r2SCAN+rVV10 predicts that tetragonal As4 Ga2 Mg1 Si1 (I-42m) has a density ρ of 4.46 g cm⁻³, an energy above the lowest-energy combination of other phases of 15 meV/atom and an atomization energy per atom of 3.53 eV per atom.

revTPSS gives tetragonal Mn1 Pd1 (P4/mmm) a density ρ of 9.44 g cm⁻³ and a total DOS at the Fermi energy of 0.12 per eV per atom.

r2SCAN gives UV2O6 (P-31m) a density ρ of 7.01 g cm⁻³, an energy above the lowest-energy combination of other phases of 1 meV/atom and an atomization energy per atom of 6.55 eV per atom.

r2SCAN gives CuSi2P3 (Cc) a density ρ of 3.30 g cm⁻³, an energy above the lowest-energy combination of other phases of -100 meV/atom and an atomization energy per atom of 4.17 eV per atom.